* LuW–a-SiO<sub>2</sub> interface: r2SCAN meta-GGA (remark: a learned potential made the glass) EWF 3.336 eV, work function of the separated electrode 2.931 eV, unrelaxed interfacial separation energy per unit area 2.953 J m-2
* largely disordered PtZr–a-ZrO<sub>2</sub> interface, with 2 interfacial O atoms per nm²: r2SCAN meta-GGA (remark: a learned potential made the glass; this method failed its lab check) EWF 3.833 eV
* CoRh–a-ZrO<sub>2</sub> interface: r2SCAN meta-GGA (remark: a learned potential made the glass; this method failed a lab check: effective work function on HfO₂) EWF 4.676 eV
* largely disordered La<sub>3</sub>Y–a-ZrO<sub>2</sub> interface, with 7 interfacial O atoms per nm²: r2SCAN meta-GGA (remark: a learned potential made the glass; this method failed its lab check) EWF 3.640 eV
* BiRu–a-SiO<sub>2</sub> interface: r2SCAN meta-GGA (remark: a learned potential made the glass) EWF 3.908 eV, work function of the separated electrode 3.961 eV, unrelaxed interfacial separation energy per unit area 0.030 J m-2
* Co3Hf on amorphous HfO2: r2SCAN meta-GGA (remark: a learned potential made the glass; this method failed a lab check: effective work function on HfO₂) EWF 3.815 eV
* crystalline NbTi on amorphous Al2O3 with 2 O/nm² between them: r2SCAN meta-GGA (remark: a learned potential made the glass; this method failed its lab check) EWF 3.765 eV
* crystalline WZrC<sub>2</sub>–a-HfO<sub>2</sub> interface, with 7 interfacial O atoms per nm²: r2SCAN meta-GGA (remark: a learned potential made the glass; this method failed its lab check) EWF 4.014 eV